[r2SCAN] ordered Sn0.3125Si0.1875Ge0.5 in Pm, monoclinic: formation energy = 0.12 eV/atom
[r2SCAN+rVV10] Pb2Bi2S5 in P-3m1: formation energy = -0.58 eV/atom
[PBEsol] PbBi2O6 in P-31m, trigonal: formation energy = -0.98 eV/atom
[PET-OMat-S (machine-learned potential)] SrScAgSSe2 in Cmcm: formation energy = -1.43 eV/atom